monoclinic RbCdRuBr₆ in C2, no. 5 by r²SCAN+rVV10 shifted to the HSE06 gap -> computed energy difference ΔE (absorption onset minus band gap) 0.04 eV, photon energy hν at the 10 per micron onset of direct absorption 2.17 eV, direct absorption coefficient at 589 nm 6.3 per μm, ideal PCE at 0.5 μm absorber thickness (direct transitions only) 12.9 %
monoclinic NaOsBr₅ in C2/c, no. 15 by r²SCAN+rVV10 shifted to the HSE06 gap -> computed energy difference ΔE (absorption onset minus band gap) 0.08 eV, photon energy hν at the 10 per micron onset of direct absorption 1.55 eV, direct absorption coefficient at 589 nm 8.3 per μm, ideal PCE at 0.5 μm absorber thickness (direct transitions only) 31.2 %
rhombohedral Bi₃InSe₆ in R3m, no. 160 by r²SCAN+rVV10 shifted to the HSE06 gap -> computed energy difference ΔE (absorption onset minus band gap) 0.49 eV, photon energy hν at the 10 per micron onset of direct absorption 1.90 eV, direct absorption coefficient at 589 nm 15 per μm, ideal PCE at 0.5 μm absorber thickness (direct transitions only) 22.2 %
monoclinic Sc₂OCl₃ in C2/m, no. 12 by r²SCAN+rVV10 shifted to the HSE06 gap -> computed energy difference ΔE (absorption onset minus band gap) 0.00 eV, photon energy hν at the 10 per micron onset of direct absorption 1.49 eV, direct absorption coefficient at 589 nm 36 per μm, ideal PCE at 0.5 μm absorber thickness (direct transitions only) 32.6 %
monoclinic Co₃NbO₈ in Cc, no. 9 by r²SCAN+U shifted to the HSE06 gap -> computed energy difference ΔE (absorption onset minus band gap) 0.05 eV, photon energy hν at the 10 per micron onset of direct absorption 2.59 eV, direct absorption coefficient at 589 nm 0.00 per μm, ideal PCE at 0.5 μm absorber thickness (direct transitions only) 16.5 %
tetragonal CrMoSiO₆ in P4₂nm, no. 102 by r²SCAN+U shifted to the HSE06 gap -> computed energy difference ΔE (absorption onset minus band gap) 0.25 eV, photon energy hν at the 10 per micron onset of direct absorption 3.09 eV, direct absorption coefficient at 589 nm 0.00 per μm, ideal PCE at 0.5 μm absorber thickness (direct transitions only) 12.1 %
monoclinic Ga₂Te₂Se in Cc, no. 9 by r²SCAN+rVV10 shifted to the HSE06 gap -> computed energy difference ΔE (absorption onset minus band gap) 0.27 eV, photon energy hν at the 10 per micron onset of direct absorption 2.67 eV, direct absorption coefficient at 589 nm 0.26 per μm, ideal PCE at 0.5 μm absorber thickness (direct transitions only) 16.5 %
rhombohedral LaGaPo₂ in R3̄m, no. 166 by r²SCAN shifted to the HSE06 gap with spin–orbit coupling -> computed energy difference ΔE (absorption onset minus band gap) 0.87 eV, photon energy hν at the 10 per micron onset of direct absorption 1.72 eV, direct absorption coefficient at 589 nm 31 per μm, ideal PCE at 0.5 μm absorber thickness (direct transitions only) 5.4 %